Nb2W5 (R-3m) by WC → calculated energy gap 0.00 eV
GaRh2BaAs (I4mm) by DFT (PBEsol) → lowest zone-centre optic mode frequency (negative when imaginary) 94.76 cm-1